At the r²SCAN+rVV10 level, a trigonal ZrSe$_{2}$(0001)/hexagonal WSe$_{2}$(0001) stack shows an interface separation energy of 0.290 J/m2, a minimum interfacial distance of 3.55 Å and an interfacial dipole of 0.296 eV.

At the r²SCAN+rVV10 level, a trigonal NiTe$_{2}$(0001)/cubic ZrN(100) stack shows an interface separation energy of 1.48 J/m2, a minimum interfacial distance of 2.99 Å and a ΔΦ (NiTe$_{2}$ relative to ZrN) of 2.49 eV.

At the r²SCAN+rVV10 level, a rhombohedral B(01$\bar{1}$2)/tetragonal CuInSe$_{2}$(101) stack shows an interface separation energy of 2.20 J/m2, a minimum interfacial distance of 2.03 Å and an interfacial dipole of 0.574 eV.

According to r²SCAN+rVV10, a L12 NbRh$_{3}$(110)/monoclinic Cu$_{2}$GeS$_{3}$(010) stack (remark: this method failed a lab check: work of separation) has an interface separation energy of 3.28 J/m2.

According to r²SCAN+rVV10, a cubic Ca(100)/monoclinic Y$_{2}$SiO$_{5}$(11$\bar{1}$) stack (remark: this method failed a lab check: work of separation) has an interface separation energy of 1.13 J/m2.

At the r²SCAN+rVV10 level, a rock-salt NdN(100)/cubic Ge(100) stack shows an interface separation energy of 0.608 J/m2, a minimum interfacial distance of 3.20 Å and an interfacial dipole of -1.60 eV.

At the r²SCAN+rVV10 level, an orthorhombic BaSiO$_{3}$(001)/rhombohedral KTbS$_{2}$(10$\bar{1}$4) stack shows an interface separation energy of 0.608 J/m2, a minimum interfacial distance of 2.20 Å and an interfacial dipole of -1.18 eV.

At the r²SCAN+rVV10 level, K(110) deposited on Sr-terminated orthorhombic perovskite-structured SrHfO$_{3}$(101) (remark: this method failed a lab check: a work of adhesion's change between two substrates) shows a work of interfacial separation per unit area of 0.390 J/m2, a min(W$_{sep}$, 2γ_metal) of 0.265 J/m2 and a contact angle θ of 0 deg.

At the r²SCAN+rVV10 level, a tetragonal CuGaSe$_{2}$(101)/tetragonal CuInSe$_{2}$(101) stack shows an interface separation energy of 1.17 J/m2, a minimum interfacial distance of 2.42 Å and an interfacial dipole of -0.120 eV.

According to r²SCAN+rVV10, a tetragonal TaO$_{2}$(100)/trigonal PtSe$_{2}$(0001) stack has an interface separation energy of 0.254 J/m2, a minimum interfacial distance of 2.96 Å and a ΔΦ (TaO$_{2}$ relative to PtSe$_{2}$) of -0.357 eV.

According to r²SCAN+rVV10, R-3m RbPrSe2(0001) on P-3m1 Ag2BaS2(0001) has an interface separation energy of 0.620 J/m2, a minimum interfacial distance of 2.49 Å and an interfacial dipole of -3.89 eV.

At the r²SCAN+rVV10 level, a hexagonal Hf(10$\bar{1}$1)/tetragonal AlGaAs$_{2}$(100) [zincblende (110)] stack (remark: this method failed a lab check: work of separation) shows an interface separation energy of 2.58 J/m2.

At the r²SCAN+rVV10 level, P-6c2 BaTiSi3O9(0001) on Fm-3m K2O(111) shows an interface separation energy of 0.857 J/m2, a minimum interfacial distance of 1.59 Å and an interfacial dipole of 2.18 eV.

At the r²SCAN+rVV10 level, a zinc-blende ZnTe(110)/cubic BaO(100) stack, lattice match 2 shows an interface separation energy of 0.379 J/m2, a minimum interfacial distance of 1.85 Å and an interfacial dipole of 1.28 eV.

According to r²SCAN+rVV10, a chalcopyrite CuInTe$_{2}$(001)/cubic SrTiO$_{3}$(100) stack has an interface separation energy of 0.353 J/m2, a minimum interfacial distance of 2.27 Å and an interfacial dipole of 2.26 eV.

At the r²SCAN+rVV10 level, a face-centered cubic Ag(111)/monoclinic ZnAs$_{2}$(100) stack (remark: this method failed a lab check: work of separation) shows an interface separation energy of 1.07 J/m2.

According to r²SCAN+rVV10, Mo(110) on LiF(110) (rock salt structure) (remark: this method failed a lab check: a work of adhesion's change between two substrates) has a work of interfacial separation per unit area of 0.710 J/m2, a min(W$_{sep}$, 2γ_metal) of 0.714 J/m2 and a contact angle θ of 142 deg.

According to r²SCAN+rVV10, a hexagonal Sr(0001)/rutile IrO$_{2}$(110) stack has an interface separation energy of 3.62 J/m2, a minimum interfacial distance of 2.32 Å and a ΔΦ (Sr relative to IrO$_{2}$) of -3.34 eV.

According to r²SCAN+rVV10, a hexagonal MnTe(11$\bar{2}$0)/cubic BeS(110) stack, lattice match 2 has an interface separation energy of 0.418 J/m2, a minimum interfacial distance of 2.50 Å and an interfacial dipole of 0.0825 eV.

At the r²SCAN+rVV10 level, a cubic YMg(100)/chalcopyrite CaGeN$_{2}$(001) stack (remark: this method failed a lab check: work of separation) shows an interface separation energy of 3.31 J/m2.

According to r²SCAN+rVV10, P63/mmc RhTe(10-10) on Cm ScAl3N4(010) [wurtzite (11-20)] (remark: this method failed a lab check: work of separation) has an interface separation energy of 0.874 J/m2.

At the r²SCAN+rVV10 level, an orthorhombic AlInN$_{2}$(110) [wurtzite (10-10)]/rhombohedral RbLuS$_{2}$(0001) stack shows an interface separation energy of 0.367 J/m2, a minimum interfacial distance of 3.00 Å and an interfacial dipole of 2.17 eV.

At the r²SCAN+rVV10 level, a cubic BeSe(110)/orthorhombic BaTiO$_{3}$(100) stack shows an interface separation energy of 0.554 J/m2, a minimum interfacial distance of 1.49 Å and an interfacial dipole of 0.448 eV.

According to r²SCAN+rVV10, a body-centered tetragonal In(101)/tetragonal CaHI(001) stack (remark: this method failed a lab check: work of separation) has an interface separation energy of 0.244 J/m2.

According to r²SCAN+rVV10, a tetragonal ZrS(001)/fcc Ni(100) stack has an interface separation energy of 2.68 J/m2, a minimum interfacial distance of 2.27 Å and a ΔΦ (ZrS relative to Ni) of -1.55 eV.

According to r²SCAN+rVV10, a fcc Pt(100)/face-centered cubic Ag(100) stack, lattice match 4 has an interface separation energy of 3.33 J/m2, a minimum interfacial distance of 2.67 Å and a ΔΦ (Pt relative to Ag) of 1.54 eV.

At the r²SCAN+rVV10 level, a rhombohedral Ga$_{2}$O$_{3}$(0001)/trigonal HfSe$_{2}$(0001) stack shows an interface separation energy of 0.404 J/m2, a minimum interfacial distance of 2.87 Å and an interfacial dipole of 0.657 eV.

According to r²SCAN+rVV10, a rhombohedral MgPSe$_{3}$(0001)/trigonal ZrSe$_{2}$(0001) stack has an interface separation energy of 0.286 J/m2, a minimum interfacial distance of 3.82 Å and an interfacial dipole of -0.0803 eV.

At the r²SCAN+rVV10 level, Fm-3m Co2FeSi(100) on P4mm BaTiO3(100), fit 2 (remark: this method failed a lab check: work of separation) shows an interface separation energy of 3.40 J/m2.

At the r²SCAN+rVV10 level, a cubic TiN(100)/cubic YNiBi(100) stack (remark: this method failed a lab check: work of separation) shows an interface separation energy of 1.66 J/m2.

At the r²SCAN+rVV10 level, Pnma NiSi(001) on Ima2 Ca2Ga2O5(110) (remark: this method failed a lab check: work of separation) shows an interface separation energy of 1.76 J/m2.

According to r²SCAN+rVV10, an orthorhombic TiP$_{2}$S$_{6}$(100)/hexagonal ZnO(11$\bar{2}$0) stack has an interface separation energy of 0.466 J/m2, a minimum interfacial distance of 1.57 Å and an interfacial dipole of 0.322 eV.